Simulation summary

Within r2SCAN, rhombohedral Pt$_{3}$Sn$_{4}$ intermetallic [R$\bar{3}$m, No. 166] is found to have a spectral width of the hyperbolic regime of 0.00 eV and a mean imaginary part of the interband dielectric function from 800 to 2500 nm of 30.

Within r2SCAN+rVV10, rhombohedral MgRh$_{2}$Bi$_{4}$ intermetallic [R$\bar{3}$m, No. 166] is found to have a spectral width of the hyperbolic regime of 0.00 eV and a mean imaginary part of the interband dielectric function from 800 to 2500 nm of 44.

tetragonal IrPt$_{3}$Zn$_{4}$ intermetallic [P4/mmm, No. 123] was studied in r2SCAN, where its spectral width of the hyperbolic regime equals 0.00 eV and its mean imaginary part of the interband dielectric function from 800 to 2500 nm equals 27.

tetragonal MgAg$_{2}$Zn intermetallic [I$\bar{4}$m2, No. 119] was studied in r2SCAN, where its spectral width of the hyperbolic regime equals 0.00 eV and its mean imaginary part of the interband dielectric function from 800 to 2500 nm equals 43.